Simulation summary

bond scission of adsorbed Ru(CH2CHCH2) that gives Ru(CH2CHCH)* and H* on ruthenium (0001) | rev-vdW-DF2 (remark: this method missed its lab check) | barrier height from the adsorbed reactant to the transition state 0.38 eV
BH* → B* + H* on F-precovered Mo(110) (10.7 F/nm²), surface cell area 1.12 nm² | RPBE//rev-vdW-DF2 (remark: the layer rearranges into a higher form than its reference, and a lower one may exist; the layer has a lower arrangement that the search missed; the barrier may be too high, as the path starts above the reactants' lowest state) | barrier height from the adsorbed reactant to the transition state 0.76 eV
bond-breaking step that turns adsorbed CH3CCH2 into adsorbed CH3CCH plus hydrogen adatom on Co/Si-terminated CoSi(100) | r²SCAN+rVV10//rev-vdW-DF2 (remark: the same calculation in rev-vdW-DF2 missed its lab check; the slab's lower magnetic state isn't used) | barrier height from the adsorbed reactant to the transition state 1.13 eV
SiF3CH3* → CH3* + SiF3* on the Si-terminated (10-11) surface of hexagonal MoSi2 | r²SCAN+rVV10//rev-vdW-DF2 (remark: the same calculation in rev-vdW-DF2 missed its lab check) | barrier height from the adsorbed reactant to the transition state 2.04 eV | Ea,app (from the gas-phase reactant) 1.69 eV